DFT results

Task: estimate the r²SCAN result for AgMg2InSe4 (Cm, monoclinic).
Answer: κph,a (300 K, r2SCAN BTE) 0.95 W/(m K), b-axis κl at T = 300 K obtained by solving the BTE with the r²SCAN functional 1.69 W/(m K), r2SCAN BTE lattice thermal conductivity along c at 300 K 1.18 W/(m K), r2SCAN BTE mean free path Λ50 at 50% thermal conductivity accumulation at 300 K 8.0 nm, average LTC at 300 K excluding isotope scattering, from r2SCAN Boltzmann transport calculations 1.29 W/(m K) and four-phonon contribution to the total scattering rate of heat-carrying phonons at 300 K (r2SCAN) 31.8 %

Task: estimate the r²SCAN result for Ca3SnSe4 (P4/mmm).
Answer: κph,a (300 K, r2SCAN BTE) 3.78 W/(m K), b-axis κl at T = 300 K obtained by solving the BTE with the r²SCAN functional 3.78 W/(m K), r2SCAN BTE lattice thermal conductivity along c at 300 K 1.68 W/(m K), r2SCAN BTE mean free path Λ50 at 50% thermal conductivity accumulation at 300 K 8.2 nm, average LTC at 300 K excluding isotope scattering, from r2SCAN Boltzmann transport calculations 3.18 W/(m K) and fractional four-phonon contribution to the inverse lifetime of heat-carrying phonons at 300 K from Boltzmann transport theory at the r2SCAN level 19.4 %

Q: What does r²SCAN give for Zn2GeSiN4 (Pmn2_1, orthorhombic)?
A: The κph,a (300 K, r2SCAN BTE) is 61.60 W/(m K), the b-axis κl at T = 300 K obtained by solving the BTE with the r²SCAN functional is 50.30 W/(m K), the r2SCAN BTE lattice thermal conductivity along c at 300 K is 63.62 W/(m K), the r2SCAN BTE mean free path Λ50 at 50% thermal conductivity accumulation at 300 K is 536.6 nm, the average LTC at 300 K excluding isotope scattering, from r2SCAN Boltzmann transport calculations is 63.27 W/(m K) and the fractional four-phonon contribution to the inverse lifetime of heat-carrying phonons at 300 K from Boltzmann transport theory at the r2SCAN level is 3.3 %.

Q: What does r²SCAN give for wurtzite-derived Zn2PN3?
A: The κph,a (300 K, r2SCAN BTE) is 29.53 W/(m K), the b-axis κl at T = 300 K obtained by solving the BTE with the r²SCAN functional is 26.96 W/(m K), the r2SCAN BTE lattice thermal conductivity along c at 300 K is 33.69 W/(m K), the r2SCAN BTE mean free path Λ50 at 50% thermal conductivity accumulation at 300 K is 340.2 nm, the average LTC at 300 K excluding isotope scattering, from r2SCAN Boltzmann transport calculations is 31.48 W/(m K) and the fractional four-phonon contribution to the inverse lifetime of heat-carrying phonons at 300 K from Boltzmann transport theory at the r2SCAN level is 5.3 %.

Q: What does r2SCAN+rVV10 give for ε-In2S3?
A: The κph,a (300 K, r2SCAN BTE) is 3.81 W/(m K), the b-axis κl at T = 300 K obtained by solving the BTE with the r²SCAN functional is 3.81 W/(m K), the r2SCAN BTE lattice thermal conductivity along c at 300 K is 4.79 W/(m K), the r2SCAN BTE mean free path Λ50 at 50% thermal conductivity accumulation at 300 K is 64.1 nm, the average LTC at 300 K excluding isotope scattering, from r2SCAN Boltzmann transport calculations is 4.14 W/(m K) and the fractional four-phonon contribution to the inverse lifetime of heat-carrying phonons at 300 K from Boltzmann transport theory at the r2SCAN level is 8.2 %.

Q: What does r²SCAN give for HgBeTe2 (I-42d, tetragonal)?
A: The κph,a (300 K, r2SCAN BTE) is 1.70 W/(m K), the b-axis κl at T = 300 K obtained by solving the BTE with the r²SCAN functional is 1.70 W/(m K), the r2SCAN BTE lattice thermal conductivity along c at 300 K is 1.53 W/(m K), the r2SCAN BTE mean free path Λ50 at 50% thermal conductivity accumulation at 300 K is 122.8 nm, the average LTC at 300 K excluding isotope scattering, from r2SCAN Boltzmann transport calculations is 1.65 W/(m K) and the fractional four-phonon contribution to the inverse lifetime of heat-carrying phonons at 300 K from Boltzmann transport theory at the r2SCAN level is 23.6 %.

Q: What does r²SCAN give for CsNdCdTe3 (Cmcm, orthorhombic)?
A: The κph,a (300 K, r2SCAN BTE) is 1.08 W/(m K), the b-axis κl at T = 300 K obtained by solving the BTE with the r²SCAN functional is 0.28 W/(m K), the r2SCAN BTE lattice thermal conductivity along c at 300 K is 0.65 W/(m K), the r2SCAN BTE mean free path Λ50 at 50% thermal conductivity accumulation at 300 K is 9.6 nm, the average LTC at 300 K excluding isotope scattering, from r2SCAN Boltzmann transport calculations is 0.67 W/(m K) and the fractional four-phonon contribution to the inverse lifetime of heat-carrying phonons at 300 K from Boltzmann transport theory at the r2SCAN level is 16.8 %.

Q: What does r²SCAN give for Cu2ZnSiTe2S2 (C2)?
A: The κph,a (300 K, r2SCAN BTE) is 6.00 W/(m K), the b-axis κl at T = 300 K obtained by solving the BTE with the r²SCAN functional is 5.89 W/(m K), the r2SCAN BTE lattice thermal conductivity along c at 300 K is 6.03 W/(m K), the r2SCAN BTE mean free path Λ50 at 50% thermal conductivity accumulation at 300 K is 118.3 nm, the average LTC at 300 K excluding isotope scattering, from r2SCAN Boltzmann transport calculations is 6.03 W/(m K) and the fractional four-phonon contribution to the inverse lifetime of heat-carrying phonons at 300 K from Boltzmann transport theory at the r2SCAN level is 11.3 %.

When GaAs (F-43m) is measured, the thermal conductivity is 48 W/(m K) and the thermal conductivity is 46 W/(m K) (typical value).
Q: What does r²SCAN give for GaAs?
A: The κph,a (300 K, r2SCAN BTE) is 44.30 W/(m K), the b-axis κl at T = 300 K obtained by solving the BTE with the r²SCAN functional is 44.30 W/(m K), the r2SCAN BTE lattice thermal conductivity along c at 300 K is 44.30 W/(m K), the r2SCAN BTE mean free path Λ50 at 50% thermal conductivity accumulation at 300 K is 179.9 nm, the average LTC at 300 K excluding isotope scattering, from r2SCAN Boltzmann transport calculations is 45.34 W/(m K) and the fractional four-phonon contribution to the inverse lifetime of heat-carrying phonons at 300 K from Boltzmann transport theory at the r2SCAN level is 10.4 %.

Q: What does r²SCAN give for Zn2TeSe (I-42d, tetragonal)?
A: The κph,a (300 K, r2SCAN BTE) is 11.22 W/(m K), the b-axis κl at T = 300 K obtained by solving the BTE with the r²SCAN functional is 11.22 W/(m K), the r2SCAN BTE lattice thermal conductivity along c at 300 K is 11.03 W/(m K), the r2SCAN BTE mean free path Λ50 at 50% thermal conductivity accumulation at 300 K is 118.3 nm, the average LTC at 300 K excluding isotope scattering, from r2SCAN Boltzmann transport calculations is 11.60 W/(m K) and the fractional four-phonon contribution to the inverse lifetime of heat-carrying phonons at 300 K from Boltzmann transport theory at the r2SCAN level is 14.9 %.

Task: estimate the r2SCAN+rVV10 result for Be4Te3S (P-4m2, tetragonal).
Answer: κph,a (300 K, r2SCAN BTE) 35.35 W/(m K), b-axis κl at T = 300 K obtained by solving the BTE with the r²SCAN functional 35.35 W/(m K), r2SCAN BTE lattice thermal conductivity along c at 300 K 22.21 W/(m K), r2SCAN BTE mean free path Λ50 at 50% thermal conductivity accumulation at 300 K 126.1 nm, average LTC at 300 K excluding isotope scattering, from r2SCAN Boltzmann transport calculations 36.92 W/(m K) and fractional four-phonon contribution to the inverse lifetime of heat-carrying phonons at 300 K from Boltzmann transport theory at the r2SCAN level 5.2 %

Task: estimate the r²SCAN result for Sm2AlS (Cmcm, orthorhombic) (remark: without scattering by electrons; metallic, and in good metals electrons carry most of the heat; the lattice part leaves out scattering by electrons, so may be too high).
Answer: κph,a (300 K, r2SCAN BTE) 8.68 W/(m K), b-axis κl at T = 300 K obtained by solving the BTE with the r²SCAN functional 5.22 W/(m K), r2SCAN BTE lattice thermal conductivity along c at 300 K 10.18 W/(m K), average LTC at 300 K excluding isotope scattering, from r2SCAN Boltzmann transport calculations 8.52 W/(m K) and lattice thermal conductivity along the most conductive direction at 300 K (BTE, r2SCAN) 10.18 W/(m K)

Task: estimate the r²SCAN result for CuPdSbS3 (P2_12_12_1, orthorhombic).
Answer: κph,a (300 K, r2SCAN BTE) 2.65 W/(m K), b-axis κl at T = 300 K obtained by solving the BTE with the r²SCAN functional 4.32 W/(m K), r2SCAN BTE lattice thermal conductivity along c at 300 K 2.63 W/(m K), r2SCAN BTE mean free path Λ50 at 50% thermal conductivity accumulation at 300 K 65.7 nm, average LTC at 300 K excluding isotope scattering, from r2SCAN Boltzmann transport calculations 3.24 W/(m K) and fractional four-phonon contribution to the inverse lifetime of heat-carrying phonons at 300 K from Boltzmann transport theory at the r2SCAN level 7.8 %

Task: estimate the r²SCAN result for Ga2GeSe (I-42d).
Answer: κph,a (300 K, r2SCAN BTE) 9.92 W/(m K), b-axis κl at T = 300 K obtained by solving the BTE with the r²SCAN functional 9.92 W/(m K), r2SCAN BTE lattice thermal conductivity along c at 300 K 9.62 W/(m K), r2SCAN BTE mean free path Λ50 at 50% thermal conductivity accumulation at 300 K 86.7 nm, average LTC at 300 K excluding isotope scattering, from r2SCAN Boltzmann transport calculations 10.05 W/(m K) and fractional four-phonon contribution to the inverse lifetime of heat-carrying phonons at 300 K from Boltzmann transport theory at the r2SCAN level 9.7 %

Q: What does r2SCAN+rVV10 give for pyroxene-type BiGaO3?
A: The κph,a (300 K, r2SCAN BTE) is 3.74 W/(m K), the b-axis κl at T = 300 K obtained by solving the BTE with the r²SCAN functional is 3.25 W/(m K), the r2SCAN BTE lattice thermal conductivity along c at 300 K is 1.91 W/(m K), the r2SCAN BTE mean free path Λ50 at 50% thermal conductivity accumulation at 300 K is 11.9 nm, the average LTC at 300 K excluding isotope scattering, from r2SCAN Boltzmann transport calculations is 2.99 W/(m K) and the fractional four-phonon contribution to the inverse lifetime of heat-carrying phonons at 300 K from Boltzmann transport theory at the r2SCAN level is 12.0 %.

Q: What does r2SCAN+rVV10 give for PtTh3Te2 (C2/m, monoclinic) (remark: without scattering by electrons; metallic, and in good metals electrons carry most of the heat; the lattice part leaves out scattering by electrons, so may be too high)?
A: The κph,a (300 K, r2SCAN BTE) is 5.07 W/(m K), the b-axis κl at T = 300 K obtained by solving the BTE with the r²SCAN functional is 4.07 W/(m K), the r2SCAN BTE lattice thermal conductivity along c at 300 K is 4.00 W/(m K), the average LTC at 300 K excluding isotope scattering, from r2SCAN Boltzmann transport calculations is 4.33 W/(m K) and the lattice thermal conductivity along the most conductive direction at 300 K (BTE, r2SCAN) is 5.10 W/(m K).

Q: What does r²SCAN give for NdTbS3 (Pnma, orthorhombic)?
A: The κph,a (300 K, r2SCAN BTE) is 2.49 W/(m K), the b-axis κl at T = 300 K obtained by solving the BTE with the r²SCAN functional is 4.08 W/(m K), the r2SCAN BTE lattice thermal conductivity along c at 300 K is 1.82 W/(m K), the r2SCAN BTE mean free path Λ50 at 50% thermal conductivity accumulation at 300 K is 24.8 nm, the average LTC at 300 K excluding isotope scattering, from r2SCAN Boltzmann transport calculations is 2.81 W/(m K) and the fractional four-phonon contribution to the inverse lifetime of heat-carrying phonons at 300 K from Boltzmann transport theory at the r2SCAN level is 4.3 %.

Task: estimate the r2SCAN+rVV10 result for Ag2Ga2SeS3 (C2, monoclinic).
Answer: κph,a (300 K, r2SCAN BTE) 0.65 W/(m K), b-axis κl at T = 300 K obtained by solving the BTE with the r²SCAN functional 0.62 W/(m K), r2SCAN BTE lattice thermal conductivity along c at 300 K 0.69 W/(m K), r2SCAN BTE mean free path Λ50 at 50% thermal conductivity accumulation at 300 K 3.7 nm, average LTC at 300 K excluding isotope scattering, from r2SCAN Boltzmann transport calculations 0.65 W/(m K) and fractional four-phonon contribution to the inverse lifetime of heat-carrying phonons at 300 K from Boltzmann transport theory at the r2SCAN level 27.9 %

In experiments on Nb2O5 (amorphous), the thermal conductivity is 1.1 W/(m K) (film, 298 K, after heating to 500 C, picosecond thermoreflectance) and the thermal conductivity is 1 W/(m K) (film, 298 K, before heating, picosecond thermoreflectance).
Task: estimate the r²SCAN result for Nb2O5 (Pmmn, orthorhombic).
Answer: κph,a (300 K, r2SCAN BTE) 10.72 W/(m K), b-axis κl at T = 300 K obtained by solving the BTE with the r²SCAN functional 5.35 W/(m K), r2SCAN BTE lattice thermal conductivity along c at 300 K 9.69 W/(m K), r2SCAN BTE mean free path Λ50 at 50% thermal conductivity accumulation at 300 K 19.4 nm, average LTC at 300 K excluding isotope scattering, from r2SCAN Boltzmann transport calculations 8.60 W/(m K) and fractional four-phonon contribution to the inverse lifetime of heat-carrying phonons at 300 K from Boltzmann transport theory at the r2SCAN level 9.6 %

Q: What does r²SCAN give for Mg2ZnSeS2 (Cmc21)?
A: The κph,a (300 K, r2SCAN BTE) is 10.46 W/(m K), the b-axis κl at T = 300 K obtained by solving the BTE with the r²SCAN functional is 10.96 W/(m K), the r2SCAN BTE lattice thermal conductivity along c at 300 K is 12.93 W/(m K), the r2SCAN BTE mean free path Λ50 at 50% thermal conductivity accumulation at 300 K is 130.7 nm, the average LTC at 300 K excluding isotope scattering, from r2SCAN Boltzmann transport calculations is 11.85 W/(m K) and the fractional four-phonon contribution to the inverse lifetime of heat-carrying phonons at 300 K from Boltzmann transport theory at the r2SCAN level is 9.1 %.

Task: estimate the r²SCAN result for Ag3HfTe4 (P-43m, cubic) (remark: without scattering by electrons; metallic, and in good metals electrons carry most of the heat; the lattice part leaves out scattering by electrons, so may be too high).
Answer: κph,a (300 K, r2SCAN BTE) 1.06 W/(m K), b-axis κl at T = 300 K obtained by solving the BTE with the r²SCAN functional 1.06 W/(m K), r2SCAN BTE lattice thermal conductivity along c at 300 K 1.06 W/(m K), average LTC at 300 K excluding isotope scattering, from r2SCAN Boltzmann transport calculations 1.06 W/(m K) and lattice thermal conductivity along the most conductive direction at 300 K (BTE, r2SCAN) 1.06 W/(m K)

Task: estimate the r²SCAN result for LaBiO3 (R3c).
Answer: κph,a (300 K, r2SCAN BTE) 2.70 W/(m K), b-axis κl at T = 300 K obtained by solving the BTE with the r²SCAN functional 2.70 W/(m K), r2SCAN BTE lattice thermal conductivity along c at 300 K 2.33 W/(m K), r2SCAN BTE mean free path Λ50 at 50% thermal conductivity accumulation at 300 K 17.0 nm, average LTC at 300 K excluding isotope scattering, from r2SCAN Boltzmann transport calculations 2.58 W/(m K) and fractional four-phonon contribution to the inverse lifetime of heat-carrying phonons at 300 K from Boltzmann transport theory at the r2SCAN level 9.4 %

Q: What does r²SCAN give for Cu2CdSiTeS3 (Cm)?
A: The κph,a (300 K, r2SCAN BTE) is 3.83 W/(m K), the b-axis κl at T = 300 K obtained by solving the BTE with the r²SCAN functional is 3.37 W/(m K), the r2SCAN BTE lattice thermal conductivity along c at 300 K is 3.38 W/(m K), the r2SCAN BTE mean free path Λ50 at 50% thermal conductivity accumulation at 300 K is 147.0 nm, the average LTC at 300 K excluding isotope scattering, from r2SCAN Boltzmann transport calculations is 3.47 W/(m K) and the fractional four-phonon contribution to the inverse lifetime of heat-carrying phonons at 300 K from Boltzmann transport theory at the r2SCAN level is 14.1 %.

Task: estimate the r²SCAN result for Tm2AlS (Cmcm, orthorhombic) (remark: without scattering by electrons; metallic, and in good metals electrons carry most of the heat; the lattice part leaves out scattering by electrons, so may be too high).
Answer: κph,a (300 K, r2SCAN BTE) 8.67 W/(m K), b-axis κl at T = 300 K obtained by solving the BTE with the r²SCAN functional 5.71 W/(m K), r2SCAN BTE lattice thermal conductivity along c at 300 K 10.08 W/(m K), average LTC at 300 K excluding isotope scattering, from r2SCAN Boltzmann transport calculations 8.16 W/(m K) and lattice thermal conductivity along the most conductive direction at 300 K (BTE, r2SCAN) 10.08 W/(m K)

Q: What does r²SCAN give for zincospiroffite (Zn2Te3O8)?
A: The κph,a (300 K, r2SCAN BTE) is 1.95 W/(m K), the b-axis κl at T = 300 K obtained by solving the BTE with the r²SCAN functional is 1.61 W/(m K), the r2SCAN BTE lattice thermal conductivity along c at 300 K is 1.96 W/(m K), the r2SCAN BTE mean free path Λ50 at 50% thermal conductivity accumulation at 300 K is 11.7 nm, the average LTC at 300 K excluding isotope scattering, from r2SCAN Boltzmann transport calculations is 1.80 W/(m K) and the fractional four-phonon contribution to the inverse lifetime of heat-carrying phonons at 300 K from Boltzmann transport theory at the r2SCAN level is 17.0 %.

Q: What does r²SCAN give for Zn5Se4S (R3m)?
A: The κph,a (300 K, r2SCAN BTE) is 15.72 W/(m K), the b-axis κl at T = 300 K obtained by solving the BTE with the r²SCAN functional is 15.72 W/(m K), the r2SCAN BTE lattice thermal conductivity along c at 300 K is 13.30 W/(m K), the r2SCAN BTE mean free path Λ50 at 50% thermal conductivity accumulation at 300 K is 213.0 nm, the average LTC at 300 K excluding isotope scattering, from r2SCAN Boltzmann transport calculations is 15.53 W/(m K) and the fractional four-phonon contribution to the inverse lifetime of heat-carrying phonons at 300 K from Boltzmann transport theory at the r2SCAN level is 13.7 %.

Task: estimate the r2SCAN+rVV10 result for K3AuSn4 (Pmmn, orthorhombic).
Answer: κph,a (300 K, r2SCAN BTE) 0.48 W/(m K), b-axis κl at T = 300 K obtained by solving the BTE with the r²SCAN functional 0.46 W/(m K), r2SCAN BTE lattice thermal conductivity along c at 300 K 1.22 W/(m K), r2SCAN BTE mean free path Λ50 at 50% thermal conductivity accumulation at 300 K 16.0 nm, average LTC at 300 K excluding isotope scattering, from r2SCAN Boltzmann transport calculations 0.72 W/(m K) and 4-phonon to total scattering rate ratio τ_4ph⁻¹/τ_tot⁻¹ for heat-carrying modes at 300 K (r2SCAN with dispersion correction) 19.1 %

Q: What does r²SCAN give for Cd6PdO8 (Fm-3m, cubic)?
A: The κph,a (300 K, r2SCAN BTE) is 5.64 W/(m K), the b-axis κl at T = 300 K obtained by solving the BTE with the r²SCAN functional is 5.64 W/(m K), the r2SCAN BTE lattice thermal conductivity along c at 300 K is 5.64 W/(m K), the r2SCAN BTE mean free path Λ50 at 50% thermal conductivity accumulation at 300 K is 82.1 nm, the average LTC at 300 K excluding isotope scattering, from r2SCAN Boltzmann transport calculations is 5.69 W/(m K) and the fractional four-phonon contribution to the inverse lifetime of heat-carrying phonons at 300 K from Boltzmann transport theory at the r2SCAN level is 9.0 %.

Task: estimate the r2SCAN+rVV10 result for Cu2ZnSiTe2Se2 (Fmm2).
Answer: κph,a (300 K, r2SCAN BTE) 5.73 W/(m K), b-axis κl at T = 300 K obtained by solving the BTE with the r²SCAN functional 6.55 W/(m K), r2SCAN BTE lattice thermal conductivity along c at 300 K 5.38 W/(m K), r2SCAN BTE mean free path Λ50 at 50% thermal conductivity accumulation at 300 K 109.5 nm, average LTC at 300 K excluding isotope scattering, from r2SCAN Boltzmann transport calculations 5.98 W/(m K) and fractional four-phonon contribution to the inverse lifetime of heat-carrying phonons at 300 K from Boltzmann transport theory at the r2SCAN level 13.8 %